Simulation summary

Within hybrid DFT (HSE06), PbMg₂Se₂Te [Cmc2₁] is found to have a calculated band gap of 2.32 eV.
V₂ZnO₆ [Amm2] was studied in PBEsol+U, where its elastic Debye temperature equals 310.4 K.
Within AM05, Fe substituting for Ru in WMoRu3Co3 [P-6m2] (1 in 9) (remark: doubtful: it includes the strain energy of another functional's geometry) is found to have a substitution energy of -0.02 eV.
Hg₃BeS₄ [P-43m] was studied in DFT (PBEsol), where its density equals 6.992 g/cm³, its mean distance to the nearest neighbour equals 2.282 Å, its lattice constant a equals 5.599 Å and its mean distance from S to its nearest neighbour equals 2.127 Å.
Within DFT (PBEsol), a (001) slab of CaO₂ (~14 Å thick, outermost Ca replaced by Mg) is found to have an ionization potential of 4.98 eV.
Pd substituting for Cu in TiCu2 [Fd-3m] (1 in 16) was studied in hybrid DFT (HSE06), where its density of states within about 0.4 eV of the Fermi level equals 0.450 states/eV per atom, its spin polarisation near the Fermi level equals 9.12 %, its net spin moment of the cell equals 18.98 μB and its largest spin moment on one atom equals 1.686 μB.
Within DFT (r2SCAN), the MoZr₂B₆(10-10) surface [P6/mmm] (thickness t = 18.6 Å) is found to have a work function of 4.13 eV.
Within r2SCAN+D3(BJ)+SOC, neutral V_Si (site 1 of 4) in ordered Si₀.₅Sn₀.₅ [P3m1] (Sn-rich environment, 32 atoms per supercell) (remark: doubtful: it includes the strain energy of another functional's geometry) is found to have a formation energy of 1.92 eV.
Ge_Co in full-Heusler AlFeCo₂ (substituted fraction x = 1/16) was studied in DFT (r2SCAN), where its density of states within about 0.4 eV of the Fermi level equals 0.320 states/eV per atom, its spin polarisation near the Fermi level equals 7.41 %, its net spin moment of the cell equals 41.02 μB and its largest spin moment on one atom equals 3.006 μB.
Within rMS-RPBEl, a (100) film of Ag5Al3 (about 9 Å thick ({103} on the underlying tetragonal axes)) is found to have a work function of 4.15 eV.
Within r2SCAN+SOC, Rh₅IrMo₂ [Amm2] is found to have a density of states within about 0.4 eV of the Fermi level of 0.759 states/eV per atom.
Within DFT (PBEsol), the Zn₆NbTi₅(001) surface [Immm] (thickness t = 11.9 Å) is found to have a net magnetic moment of 0.08 μB per atom.